First-principles data

crystal, case, functional, remark, "electron affinity (EA) from the bulk conduction band minimum, higher-vacuum-level face [eV]", depth of the bulk conduction band minimum below vacuum on the lower-vacuum-level side [eV]
a free-standing (001) film of 6 cation layers cut from antipolar orthorhombic (Pbca) HfO2, "indexed on a 10.0 × 5.2 × 5.0 Å cell, with 2 H2O taken up on each face per 52 Å² cell", one-shot HSE06 on r2SCAN+rVV10 orbitals and geometries, not checked against measurements; sensitive to the arrangement of H; the k-mesh can miss a band edge, 2.10, 1.71